First-principles data

When the reaction CH3* + H* → CH4(g) (recombinative desorption) at facing atoms of two dimer rows (Ge-CH3 and Ge-H) on clean Si(001)-(2×1) apart from the reaction site (2.36 nm² simulation cell) is calculated with HSE06-D3(BJ)//r2SCAN+rVV10 (remark: not checked against measurements; a bare dimer is flat rather than buckled in some state; a state with two lone dangling bonds may have a lower, spin-polarized form; includes a rearrangement after desorption; its electronic state is in doubt), the desorption energy of the gaseous product is -0.42 eV.
We ran r2SCAN+rVV10//rev-vdW-DF2 on CH3CHOH adsorbed on Ir(111) precovered with 1.9 (MeCp) per nm² (1.61 nm² cell) (remark: the same calculation in rev-vdW-DF2 missed its lab check on clean surfaces) and found that its formation energy relative to CH4(g), H2O(g) and H2(g) is 1.31 eV.
When a supported In_4 cluster on bare TiC(100) (before reaction with the surface) is calculated with RPBE (remark: the same calculation in r2SCAN+rVV10 missed its lab check), the energy of the heaped or upright form relative to the flat-lying form is 0.55 eV.
We ran optB88-vdW//rev-vdW-DF2 on the surface reaction CHCHCCHC* → CHCHCCC* + H* over η2-CuAl(001) (Al/Cu termination, b < c < a setting) (remark: the same calculation in rev-vdW-DF2 missed its lab check) and found that its reaction barrier measured from the adsorbed reactant is 1.47 eV.
When gaseous AsOBr2 (name: dibromooxoarsenic) is calculated with binary-encounter-Bethe (BEB) theory on G0W0 levels//ωB97X-D3(BJ) (remark: not checked against measurements), the energy of the electron-impact ionisation cross-section maximum is 68 eV.
When an O atom (bonded to 4 Zn at 1.95 to 2.12 Å) in amorphous In-Ga-Zn oxide (In:Ga:Zn = 1:3:6) (defect-free, quenched sample 7) is calculated with r2SCAN with semicore states (remark: such values missed their lab check; a learned potential made the glass), the nuclear quadrupole coupling constant C_Q of ¹⁷O is 4.36 MHz.
We ran DFT (r2SCAN) on a free-standing 1.16 nm diameter [110] nanowire of AuAl2 (space group Fm-3m) (25 atoms per repeat, as Al16Au9) and found that its average bond length change upon relaxation from the ideal cut is -1.2 % and its greatest width of the nanowire between atomic centres is 11.5 angstrom.
We ran r2SCAN on r2SCAN+rVV10 geometries on a surface Co atom (bonded to 7 Si, and to Ti of the adsorbate; 0.5 Å below the adsorbate-free surface's top heavy atom) beside intact adsorbed TiBr4 on adsorbate-free (111) surface of CoSi2 with Si/Co/Si as its top three atomic layers (surface coverage 0.91 nm⁻²) (remark: partly dissociated, with a bond stretched by over 18%; at best metastable, as a reacted form is lower) and found that its ground-state Bader charge of Co is -1.22 e and its final-state partial charge on Co from Bader analysis, including the charge of the core hole is -0.92 e.
When the reaction Hf(acnac)3* + F* → Hf vacancy + HfF(acnac)3(g) (acnac = 4-iminopent-2-en-2-olate) at a top Hf atom (originally bonded to 6 F) on HfF4 (100) (in-plane supercell area: 1.52 nm2) is calculated with ωB97M-V//r2SCAN+rVV10 (remark: not checked against measurements; a state may be metastable), the E_des of the etch product is 3.66 eV.
We ran TASK on V_O defect in the interface region of a-La2O3 on a-HfO2 (2.3 Å from interface 1 in a-La2O3, coordinated by 4 La) (remark: one site in one model; includes a wider rearrangement of the stack; a lower structure may be missing; the same calculation in HSE06 missed its lab check) and found that its effective U for charge state +1 is -0.07 eV.
When substitutional Ca on the Ga site adjacent to substitutional Mn on the Ga site in wurtzite gallium(III) nitride (space group P63mc, No. 186) (lowest-energy configuration for each charge state) is calculated with DD-r2SCAN (remark: not checked against measurements), the charge-state +1 relaxation volume, Fermi level pinned to the valence band edge is 9.3 Å3, the relaxation volume in charge state +1 with the Fermi level at the conduction band minimum is 15.4 Å3, the ∂E^f/∂ε_biax, (001) plane, tensile ε > 0, q = +1, E_F = VBM is -244 meV/%, the minimum ∂E_form/∂ε over orientations, uniaxial tension along [100] with lateral relaxation, charge state +1, Fermi level at E_v is -88 meV/% and the formation energy change per unit tensile strain under [100] uniaxial stress, highest value over orientations, q = +1, E_F at the valence band maximum is -70 meV/%.
When the reaction SiH2I2* → SiHI2* + H* on Si-terminated TaSi2(10-12) precovered with 6.5 I per nm² (1.53 nm² cell) is calculated with rev-vdW-DF2 (remark: this method missed its lab check on clean surfaces' barriers; the surface itself rearranges; an adsorbed state may be short-lived; it may split as it lands; the barrier may be far too high, as the path may not begin at the reactant's lowest pose; the search may have missed a lower arrangement of the layer; a lower path, on which other bonds change too, may exist), the reaction barrier measured from the adsorbed reactant is 2.26 eV.
We ran DFT (r2SCAN) on an ordered alloy with lithium at a site fraction x = 1/16 on the copper sublattice of copper (space group Fm-3m, No. 225) (neutral Cu15Li cell with Im-3m symmetry, [110] tension, lateral contraction and shears free to relax) and found that its ΔV/V_0 at 1% tensile strain is 0.3 %, its ΔV/V_0 at 2.5% tensile strain is 0.7 %, its ΔV/V_0 at 5% tensile strain is 1.3 %, its ΔV/V_0 at 6.2% tensile strain is 1.4 %, its ΔV/V_0 at 7.5% tensile strain is 1.5 % and its ΔV/V_0 at 8.1% tensile strain is 1.6 %.
We ran HSE06 on r2SCAN geometries on a Zn atom (bonded to 4 O; 3.83 Å from the defect) at interstitial H (charge -1; as H on metal; nearest metals In at 1.9 Å, In at 1.9 Å, Ga at 3.2 Å, Ga at 3.3 Å and Ga at 3.3 Å) in a-In–Ga–Zn–O with cation ratio In:Ga:Zn = 3:1:1 (remark: such values missed their lab check; a learned potential made the glass; usually not the lowest form at this charge) and found that its ⁶⁷Zn quadrupole coupling constant (C_Q) is 14.5 MHz.
When substitutional Hf on the La site adjacent to a La-site vacancy in hexagonal lanthana (charge -3, spin 1/2, about C1 symmetry, nucleus: O with 4 La at 2.32 to 2.45 Å, 4.65 Å from the atom with the most spin) is calculated with DD-PBE0 on HSE06 geometries (remark: not fully relaxed; probably depends on the cell's size), the a_iso(¹⁷O) is -2.15 MHz, the A_dip(¹⁷O) (A∥ = A_iso + 2A_dip) is -4.07 MHz, the electric quadrupole interaction constant eQV_zz/h of O-17 is 1.02 MHz and the spin-up minus spin-down electron count in the atom's Voronoi cell is 0.078 electrons.
When Sn-substituted Si3Ge (P-4m2, 0.521% of Si atoms replaced, dopant density 1.9×10²⁰ cm⁻³) (ordered-alloy crystal, periodically repeated neutral dopant, C2v site next to 2 Si and 2 Ge, fixed undoped r2SCAN cell, no spin–orbit coupling) is calculated with DFT (r2SCAN) (remark: not checked against measurements; another form is close in energy, and other methods may prefer it), the ratio of doped to pristine conduction band velocity where E_F would lie with one electron per dopant, corrected for the array's zone folding is 1, the spectral weight of the unfolded conduction band at the hypothetical E_F for n = N_dopant is 100 %, the tin admixture in the conduction band at the level reached if each dopant gave one electron is 0.5 % and the pre-doping CB weight on the replaced atom at E_F for 1 e⁻ per dopant is 0.4 %.
When a loss peak (mostly the O-H stretch of hydrogen-bonded OH bonded to Ga and In) in the infrared difference spectrum (after less before, reacting groups only, field normal to the surface, 20 cm-1 line width) of the step O-H* + HfCl4 → O-HfCl3* + HCl on amorphous InGaZnO4 slab bearing 6.9 OH per square nanometer of surface (slab model with a cell area of 1.2 nm²) is calculated with r2SCAN+rVV10 (remark: such values missed their lab check in r2SCAN+rVV10; one small patch, and a learned potential made the glass; the product may have lower forms), the harm. freq. is 3369 cm^-1.
When the first intermediate in the aqueous cleavage of the Si-Si bond of SiF3-SiF3 (a cluster model of silicon) by HF (3 further explicit waters, etchant at 1 mol/L, associative path; at this point: adduct) is calculated with B3LYP-D4/C-PCM, the Si–Si distance to the leaving group is 2.332 angstrom.
We ran DFT (r2SCAN) on an In atom (bonded to 5 O; to 6 O without the defect; 3.66 Å from the defect) at interstitial H (charge -1; as H on metal; nearest metals In at 1.8 Å, In at 2.8 Å, Zn at 2.9 Å, Ga at 3.2 Å and In at 3.2 Å) in amorphous In-Ga-Zn oxide (In:Ga:Zn = 10:1:1) (remark: not checked against measurements; a learned potential made the glass; usually not the lowest form at this charge; includes a lasting rearrangement of the glass; without the cell's charged background, about 0.2 eV higher per unit of positive charge; with the core hole its sign may differ) and found that its initial-state indium 1s core-electron binding energy minus its mean value in the film without defects is -0.43 eV and its defect-induced initial-state shift in the In 1s binding energy of the same atom is -0.01 eV.
We ran PBEsol on HSE06 geometries on Nb on Hf's site next to a vacancy of O in monoclinic HfO2 (space group P21/c) (charge -2, spin 1/2, on the O site with 4 Hf at a mean 2.20 Å, about C1 symmetry, nucleus: Nb with 6 O at 2.08 to 2.36 Å, part of the defect and with the most spin) (remark: transition-metal guests' couplings missed their lab check; much of the isotropic part may be the PAW potential's error; the PAW potential put a test molecule's isotropic part far off; the orbital term is left out, and may be large) and found that its ⁹³Nb isotropic hyperfine coupling constant is -88.7 MHz.
We ran r2SCAN with semicore states on a Zn atom (bonded to 4 O at 1.94 to 2.02 Å) in amorphous InZnO_x (In/Zn = 1/2) (defect-free, melt-quenched sample 5) (remark: such values missed their lab check; a learned potential made the glass) and found that its ⁶⁷Zn quadrupole coupling constant (C_Q) is -14.4 MHz.
We ran PW6B95-D3(BJ)//ωB97X-D3(BJ) on the homogeneous gas-phase protolytic reaction between SiH(CH3)(NH2)2 and NH3 producing SiH(NH2)3 and CH4 (remark: the same calculation in ωB97M-V missed its lab check on activation energies) and found that its enthalpy barrier at 298 K with respect to the free reactants on the singlet potential energy surface is 161.7 kJ mol⁻¹.
We ran PBEsol on r2SCAN geometries on Zn diffusing by the vacancy mechanism in trinickel silicide (space group Pm-3m, No. 221) (Ni-substitutional, in a pair with V_Ni, rich limits at Δμ_i = 0 or zero vacancy formation energy, whichever is reached first, without other compounds) (remark: the same calculation in r2SCAN missed its lab check; an upper bound; diffusion in real samples may be far faster) and found that its activation energy of diffusion with equilibrium vacancies, Ni-rich is 2.65 eV and its activation energy of diffusion with equilibrium vacancies, Si-rich is 1.94 eV.
We ran HSE06 on r2SCAN geometries on an O atom (bonded to 1 In and 3 Zn; 2.97 Å from the defect) at interstitial H (charge -1; as H on metal; nearest metals Zn at 1.7 Å, Zn at 1.8 Å, Zn at 2.9 Å, Zn at 2.9 Å and In at 3.1 Å) in a-In–Ga–Zn–O with cation ratio In:Ga:Zn = 5:1:6 (remark: such values missed their lab check; a learned potential made the glass; usually not the lowest form at this charge) and found that its nuclear quadrupole coupling constant C_Q of ¹⁷O is 2.84 MHz.